La3AgSnSe7 (space group P63), at 600 K; r²SCAN+rVV10; upper cut-off frequency enclosing 50% of the integrated spectral thermal conductivity κ(ω) for 100 nm grains: 33 cm⁻¹; upper cut-off frequency enclosing 90% of the integrated spectral thermal conductivity κ(ω) for 100 nm grains: 86 cm⁻¹
Sr6Te3Se2S (space group C2/m), at 300 K; r²SCAN+rVV10; upper cut-off frequency enclosing 50% of the integrated spectral thermal conductivity κ(ω) for 100 nm grains: 61 cm⁻¹; upper cut-off frequency enclosing 90% of the integrated spectral thermal conductivity κ(ω) for 100 nm grains: 112 cm⁻¹
orthorhombic Ca5Sb2Te2 (space group Cmce, no. 64), at 600 K; r²SCAN+rVV10; upper cut-off frequency enclosing 50% of the integrated spectral thermal conductivity κ(ω) for 100 nm grains: 40 cm⁻¹; upper cut-off frequency enclosing 90% of the integrated spectral thermal conductivity κ(ω) for 100 nm grains: 126 cm⁻¹
monoclinic Al2BiGaS6 (space group C2/c, no. 15), at 300 K; r²SCAN+rVV10; upper cut-off frequency enclosing 50% of the integrated spectral thermal conductivity κ(ω) for 100 nm grains: 46 cm⁻¹; upper cut-off frequency enclosing 90% of the integrated spectral thermal conductivity κ(ω) for 100 nm grains: 189 cm⁻¹